Within G0W0@r²SCAN, with the vacuum from r²SCAN, a (100)-oriented surface of malayaite (SnCaSiO$_5$) is found to have a G0W0 electron affinity of the most stable surface of 2.43 eV and a G0W0 ionization potential of the most stable surface of 8.78 eV.